RPBE//rev-vdW-DF2 predicts that the reaction NH3* → NH2* + H* on Ru(0001) precovered with 6.9 Cl per nm² (1.02 nm² cell) has an activation barrier from the adsorbed reactant of 1.96 eV, a reverse activation barrier from the separately adsorbed products of 1.02 eV, an energy of the transition state relative to the gas-phase reactant of 1.43 eV and an energy of the transition state less that on the clean surface, both relative to the gas of 0.71 eV.

DD-PBE0 on HSE06 geometries predicts that S on O's site next to interstitial F in monoclinic HfO2 (P21/c) (charge 0, spin 1/2, on the O site with 3 Hf at a mean 2.08 Å, about C1 symmetry, nucleus: Hf with 7 O at 2.10 to 2.25 Å and 1 S at 2.55 Å, 2.55 Å from the atom with the most spin) (remark: this charge is never the stable one; the isotropic part lacks core polarization) has an isotropic ¹⁷⁷Hf hyperfine coupling a of -11.1 MHz and an axial ¹⁷⁷Hf hyperfine coupling b (A∥ = a + 2b) of 0.58 MHz.